Calculated properties

non-crystalline SiO2 with 4.1 surface OH groups per square nanometer, reaction O-H* + RuCpEt(CO)2 → O-Ru(C5H5)(CO)2* + C2H6 (RuCpEt(CO)2 = dicarbonyl(cyclopentadienyl)(ethyl)ruthenium) at a full inhibitor layer of acetic acid (bound by AcOH + OH* → C2H3O2* + H2O; 3.4 per nm²), cell footprint 1.45 nm² / r²SCAN+rVV10 (remark: a spectator ligand has slipped on or left its metal; an unconfirmed saddle; one patch of a glass that a learned potential made; the slab has a lower form) / Bader partial charge on the reacting O atom in the transition-state structure -1.46 e / Bader partial charge on the reacting H atom in the transition-state structure 0.48 e / Bader partial charge on the reacting Ru atom in the transition-state structure 1.02 e / Bader partial charge on the reacting C atom in the transition-state structure -0.36 e
non-crystalline HfO2 with 6.7 surface OH groups per square nanometer, reaction O-H* + Hf(NMe2)4 → O-Hf(NMe2)3* + HNMe2 (Hf(NMe2)4 = tetrakis(dimethylamido)hafnium) at a full inhibitor layer of butyl(dimethylamino)dimethylsilane (bound by SiMe2(nBu)(NMe2) + H* → SiC6H15* + C2H7N; 2.5 per nm²), cell footprint 1.19 nm² / r²SCAN+rVV10 (remark: a surface atom is drawn up, over an unknown barrier; an unconfirmed saddle; one patch of a glass that a learned potential made) / Bader partial charge on the reacting O atom in the transition-state structure -1.34 e / Bader partial charge on the reacting H atom in the transition-state structure 0.54 e / Bader partial charge on the reacting Hf atom in the transition-state structure 2.46 e / Bader partial charge on the reacting N atom in the transition-state structure -1.25 e